Q: What does PBEsol give for SrMnBi2 (I-4m2) (+0.75% uniaxial strain along [110])?
A: The net magnetization is 0.00 μ_B/atom.

Task: estimate the r2SCAN result for Co3 Cr8 Mn1 O16 (P-4m2, #115).
Answer: net magnetization 0.36 μ_B/atom

Task: estimate the PBE result for Hf3Ti6Os4Co (P63/mmc).
Answer: net magnetization 0.00 μ_B/atom

Q: What does PBE give for a 2D form of Cr1 P1 Se4?
A: The net magnetization is 0.50 μ_B/atom.

Q: What does RPBE give for Cu1 Mg1 O4 Zn2 (Pm, #6)?
A: The net magnetization is 0.12 μ_B/atom.

Task: estimate the r2SCAN result for In1 Mn2 Na1 Te4 (I-42m, #121).
Answer: net magnetization 0.00 μ_B/atom

Q: What does LDA give for a 2D form of Ni1 O1 (-2% in-plane biaxial strain)?
A: The net magnetization is 0.30 μ_B/atom.

Q: What does WC give for B1 Fe3 Ga1 (Pm-3m, #221)?
A: The net magnetization is 0.81 μ_B/atom.

Task: estimate the PBEsol result for Ir1 Li1 O6 Sr3 (R-3c, #167) ((0001) in-plane biaxial strain of +0.5%).
Answer: net magnetization 0.18 μ_B/atom

Q: What does PBE give for Al1 Cd1 Co1 Ru1 (P4mm, #99)?
A: The net magnetization is 0.30 μ_B/atom.

Q: What does PBE give for RuAg4 (P-1) (remark: not the ground state)?
A: The net magnetization is 0.00 μ_B/atom.

Q: What does PBE give for Fe1 N1 (P6$_{3}$/mmc, #194)?
A: The net magnetization is 0.83 μ_B/atom.